Simulation summary

ωB97X-D3(BJ) gives the transition state of the gas-phase silylation SiH(N(CH3)2)3 + Si2H6 → CH3N(CH3)SiH(SiH3)N(CH3)CH3 + SiH3N(CH3)2 (on the singlet surface) a breaking Si–N bond length of 1.89 Å, a bond order (Mayer) of the Si–N bond undergoing cleavage of 0.71, a silicon–silicon separation in the breaking bond of 2.63 Å, a Mayer bond order of the scissile Si–Si bond of 0.57, a forming Si-Si bond distance of 3.05 Å and a Mayer bond index of the incipient Si–Si bond of 0.27.
B3LYP-D4/C-PCM predicts that the second transition state in the aqueous cleavage of the Si-N bond of SiF3-NHSiF3 (a cluster model of silicon nitride) by H3PO4 (3 further explicit waters, etchant at 1 mol/L, associative path; at this point: Si-O forms) has a Si-N bond distance (bond to the leaving group) of 1.740 Å, an imaginary frequency magnitude of 71 cm^-1, a Si···O distance for the bond being formed of 2.868 Å and an angle between the incoming and leaving groups at the reaction center of 80 deg.
B3LYP-D4/C-PCM predicts that the third transition state in the aqueous cleavage of the Si-N bond of Si(NH2)(OH)2-N(SiH3)2 (a cluster model of silicon nitride) by HF2⁻ with NH4⁺ (3 further explicit waters, etchant at 1 mol/L, its parts already together, associative path; at this point: H transfer) has a Si-N bond distance (bond to the leaving group) of 1.926 Å and an imaginary frequency magnitude of 1130 cm^-1.
B3LYP-D4/C-PCM gives the intermediate in the aqueous cleavage of the Si-N bond of Si(NH2)2(OH)-NH2 (a cluster model of silicon nitride) by HF2⁻ with NH4⁺ (3 further explicit waters, etchant at 1 mol/L, its parts already together, associative path; at this point: adduct) a Si-N bond distance (bond to the leaving group) of 2.010 Å, an internuclear separation R(Si–F) of the new bond of 1.722 Å and an angle subtended at the central atom by the added group and the leaving group of 179 deg.